DFT results

GaAl2As3 in P3m1, (11-20) surface, 10.0 Å film
functional: HSE06@PBE
theoretical minimum vertical band gap: 1.701 eV

monoclinic ordered Ag₂Se₀.₅Te₀.₅(0 1 0) in Pc, No. 7, t_film = 8.7 Å
functional: DFT-LDA
theoretical band-gap energy: 0.53 eV

tetragonal CaBe₂Ge₂ in P4/nmm, No. 129
functional: DFT (PBE)
DOS near EF (about ±0.2 eV): 0.171 states/eV per atom

Ag2GeS3 in Cmc21, (010) surface, 10.6 Å film
functional: DFT (PBEsol)
valence band maximum below the vacuum level: 5.58 eV

InGaZnO4 in R3m, (11-20) surface, 5.0 Å film
functional: DFT (PBEsol)
surface formation energy: 1.23 J/m²

Sb, (0001) film, about 15 Å thick
functional: DFT-LDA
workfunction: 4.48 eV

monoclinic ordered NbAs₀.₃₇₅P₀.₆₂₅ in Cm, No. 8, neutral arsenic self-interstitial, 32-atom supercell, referenced to the pure elements
functional: PET-MAD-S 1.6 (machine-learned potential)
formation enthalpy: 3.85 eV

trigonal ordered ZnS₀.₅Se₀.₅(11-20) in P3m1, No. 156, t_film = 3.9 Å
functional: r2SCAN+D3(BJ)
EA: 2.96 eV

orthorhombic CrFeB₂ in Pmc2₁, No. 26
functional: DFT (PBEsol)
net magnetic moment μ: 0.47 μB/atom

rhombohedral Hf₄C₃N(11-20) in R-3m, No. 166, t_film = 8.2 Å
functional: DFT (PBE)
mean nearest-neighbor separation: 2.211 Å
distance between the top and bottom atomic planes of the slab: 6.497 Å
shortest interatomic distance: 2.167 Å

L10 NiFe in P4/mmm, (110) surface, 5.2 Å film
functional: WC
remark: doubtful: it includes the strain energy of another functional's geometry
surface formation energy: 2.75 J/m²

hexagonal MoSeTe in P6₃mc, No. 186
functional: DFT-LDA
electron effective mass: 0.53 mₑ

trigonal InGaAlSb₃(11-20) in P3m1, No. 156, t_film = 6.6 Å
functional: hybrid DFT (HSE06)
valence band maximum below the vacuum level: 5.10 eV

trigonal ordered Sn₀.₅Ge₀.₂₅Si₀.₂₅ in P3m1, No. 156
functional: DFT (PBE)
GH: 27.21 GPa
VRH-averaged elastic modulus E: 68.19 GPa
elastic modulus C11: 80.79 GPa
elastic modulus C12: 30.31 GPa
elastic modulus C13: 22.33 GPa

ScAlIn2O6 in R3
functional: hybrid DFT (HSE06)
theoretical max. energy gap near EF: 4.356 eV
theoretical gap between the highest occupied and lowest unoccupied levels: 4.356 eV

CsCl-type AlRh, manganese on the aluminum site, substituted fraction x = 1/16
functional: DFT (PBE)
DOS near EF (about ±0.4 eV): 0.273 states/eV per atom
spin polarization P close to the Fermi level: 4.78 %
total spin magnetic moment of the cell: 4.59 Bohr magnetons
maximum local spin moment: 3.738 Bohr magnetons